First-principles data

ωB97X-D3(BJ) gives the pre-reaction complex for the gas-phase abstraction reaction MoF5 + CH3 → MoF4 + CH3F (spin multiplicity 3) an entropy at 298 K and 1 bar relative to the separated reactants of -124.2 J/(mol K), a Mo-C distance (additional bond between the two reactants) of 2.69 Å, a Mo-C Mayer bond order (additional bond between the two reactants) of 0.41, a total Hirshfeld charge on the first reactant's atoms of -0.17 e and a net spin population on the first reactant's atoms of 1.19.
r2SCAN gives an O atom (bonded to 2 In and 2 Ga; 2.98 Å from the defect) at an O vacancy (charge 0; the missing O was bonded to 2 In and 2 Ga; nearest metals Ga at 1.5 Å, Ga at 1.7 Å, In at 2.3 Å, In at 2.4 Å and Ga at 3.4 Å) in amorphous phase of In-Ga-Zn-O with 4:1:1 cation stoichiometry (remark: not checked against measurements; a learned potential made the glass; the structure isn't a minimum in HSE06; with the core hole its sign may differ) an initial-state O 1s binding-energy shift (relative to its element's mean in the defect-free film) of 0.57 eV and an initial-state O 1s binding-energy shift (relative to the same atom without the defect) of -0.12 eV.
r²SCAN+rVV10 predicts that HfCp(NMe2)3 adsorbed on amorphous HfO2 with 6.7 OH per nm² (coverage 0.84 per nm², reacted: split into HfC9H17N2 (on O) and C2H7N (with H from the surface, unbound), 1 Hf-N bond opened) (remark: not checked against measurements; one small patch, and a learned potential made the glass; other products may be lower) has a reactive adsorption energy from the gas (negative if exothermic) of -2.19 eV.
r²SCAN+rVV10 predicts that P42/nmc tetragonal ZrO2, Ga on 12.5% of cation sites, compensating O vacancies on 3.12% of O sites (Zr28Ga4O62 SQS supercell, one configuration, matched to the polar phase's (001) plane at 0% biaxial strain, own lowest-energy orientation) (remark: the tetragonal cell is distorted, and is tetragonal only on average) has a density of 5.895 g/cm³ and an effective polar phonon frequency of 259 cm-1.
r²SCAN+rVV10 gives trimethoxy(propyl)silane adsorbed on amorphous Ta2O5 with 4.7 OH/nm² (lateral cell area: 1.27 nm²) (remark: not checked against measurements; one patch of a glass that a learned potential made; the slab has a lower form) a molecular adsorption energy (negative if bound) of -1.62 eV.
HISS gives a Mn_Si center in 4H-SiC (Si(h) site, total magnetization 4 μ_B (q = -1) and 5 μ_B (q = -2)) (remark: such values missed their lab check) a relaxation energy (charge -1, from the geometry of charge -2) of 0.35 eV, a Huang Rhys factor (charge -1, from the geometry of charge -2) of 4.3, an effective phonon energy (charge -1, along the -1/-2 configuration coordinate) of 73 meV, a relaxation energy (charge -2, from the geometry of charge -1) of 0.38 eV, a Huang Rhys factor (charge -2, from the geometry of charge -1) of 4.5 and an effective phonon energy (charge -2, along the -1/-2 configuration coordinate) of 77 meV.
rev-vdW-DF2//r²SCAN+rVV10 predicts that the reaction Si-H* + MoCl5 → Si-MoCl4* + HCl on α-cristobalite SiO2(101) surface with 4.9 Si-H groups per nm² (lateral cell area: 1.63 nm²) (remark: r2SCAN+rVV10 missed its lab check on barriers) has an activation barrier (from the adsorbed state) of 1.31 eV and a transition-state energy (relative to the separated reactants) of 0.91 eV.
PBE0-D3(BJ) gives the gas-phase reaction BiMe3 + H2O → BiMe2(OH) + CH4 a magnitude of the transition state's imaginary frequency of 1155 cm-1, a O-H distance in the transition state (breaking bond) of 1.139 Å, a Bi-C distance in the transition state (breaking bond) of 2.716 Å, a C-H distance in the transition state (forming bond) of 1.490 Å and a Bi-O distance in the transition state (forming bond) of 2.352 Å.
PBE0-D3(BJ) gives the gas-phase reaction Ag(mmp) → Ag + mmp (mmp: 1-methoxy-2-methyl-2-propoxo) a shortest Ag-O distance to the leaving ligand in the reactant of 2.066 Å, a longest Ag-O distance to the leaving ligand in the reactant of 2.571 Å, a total Wiberg-Mayer bond order to the leaving ligand of 0.62, a Bader charge on the leaving ligand in the reactant of -0.60 e and an electronic dissociation energy to unrelaxed fragments of 199 kJ/mol.
r²SCAN-D4//ωB97X-D3(BJ) predicts that the gas-phase dissociation InMe3(PH3) → InMe3 + PH3 (remark: not checked against measurements) has a bond dissociation energy at 0 K of 0.32 eV.
ωB97M(2)//PBE0-D3(BJ) gives the gas-phase reaction Al(CH3CH(CH2)CH3)Cl2 → Al(CH3CHCH2)Cl2 + CH3 (remark: not checked against measurements) a reaction enthalpy at 298 K of 339.6 kJ/mol.
r²SCAN + T-matrix and Boltzmann transport predicts that interstitial H in diamond-cubic Ge (Fd-3m) (charge -1, no free-carrier scattering, 1e20 defects/cm³) (remark: this method missed its lab check on dopants that give free carriers) has a lattice thermal conductivity at 300 K (with only the defect's force-constant change, as if it had no mass) of 44.4 W/(m K).
LAK on r²SCAN geometries predicts that an O atom (bonded to 2 In and 2 Zn; 2.96 Å from the defect) at interstitial H (charge -1; as H on metal; nearest metals In at 1.8 Å, In at 2.0 Å, In at 2.9 Å, In at 2.9 Å and In at 3.0 Å) in amorphous ternary oxide containing indium and zinc in a mole ratio of 1 to 1 (remark: such values missed their lab check; a learned potential made the glass; usually not the lowest form at this charge) has a quadrupole coupling C_Q of ¹⁷O of -1.64 MHz.
transition-state theory on ωB97M(2)//PBE0-D3(BJ) gives the gas-phase reaction MoHF5 → MoF4 + HF (remark: not checked against measurements; the products need a change of spin) a log10 of the high-pressure rate constant in s⁻¹ (200 °C) of 6.0, a log10 of the high-pressure rate constant in s⁻¹ (300 °C) of 7.3 and a log10 of the high-pressure rate constant in s⁻¹ (400 °C) of 8.3.
optB88-vdW//rev-vdW-DF2 predicts that HCO adsorbed on Mo(110) with an O precoverage of 6.2 nm⁻² (simulation cell of 1.12 nm² in the surface plane) (remark: the same calculation in rev-vdW-DF2 missed its lab check on clean surfaces) has a formation energy (against CH4(g), H2O(g) and H2(g)) of 0.67 eV and a change in adsorption energy from the clean surface (positive if weaker) of 0.51 eV.
DD-r²SCAN gives the (W_Hf–F_O) defect complex in HfZrO4 (Pc) (chemically ordered alloy, most stable configuration at every charge state) (remark: not checked against measurements) a relaxation volume (charge +1, Fermi level at the valence band top) of -1.9 Å³ and a relaxation volume (charge +1, Fermi level at the conduction band bottom) of 0.2 Å³.